HSE06 predicts that Cu3LiTe4Ti [#215] has a lowest optical phonon at the zone centre (negative if imaginary) of 55.65 cm⁻¹.
HSE06 gives Cl6Fr2GaTl [#225] a calculated band gap of 3.6 eV.
optB86b-vdW gives CdS3TeZn3 [#8] (remark: doubtful: it includes the strain energy of another functional's geometry) a formation energy of -0.7 eV/atom.
r2SCAN predicts that AgAsLi2 [#194] has a formation energy of -0.6 eV/atom.
HSE12s predicts that InLaLu2 [#123] has a lowest optical phonon at the zone centre (negative if imaginary) of 67.30 cm⁻¹.
PBEsol+SOC predicts that PdTa [#129] (-3% isotropic strain within the (001) plane) has a density of states within about 0.2 eV of the Fermi level of 0.581 states/eV per atom.
LDA predicts that SSe3Zn4 [#160] has a calculated band gap of 1.1 eV.
PBEsol predicts that CuPdIn [C2/m] (on the lattice of PtPdIn) has an electron-phonon coupling constant λ of 0.462 and an electrons' mean free path at 300 K of 8.253 nm.